Computed values

formula  space group  case  functional  D(E) averaged from about 0.2 eV below to about 0.2 eV above EF [states/eV per atom]
NiRu3Y4  -  (100) thin film, about 7 Å thick ({110} on the underlying cubic axes), with Pt for the outermost Ni  rev-vdW-DF2  0.996
Al5Ti  C2/m  -  DFT (r2SCAN)  0.632